Calculated properties

Au2CuPSe4 in I-4
functional: DFT (PBEsol)
average volume per atom: 22.5 A^3/atom